First-principles data

When AlNbO4 (aluminum niobium oxide) (P21/c) (pressurized to 9 GPa) is calculated with MACE-MPA-0 (machine-learned potential), the cell volume per atom is 9.3 Å³/atom.
When ordered AlP0.5Sb0.5 (P3m1) is calculated with PBEsol+D3, the cell volume per atom is 24.5 Å³/atom.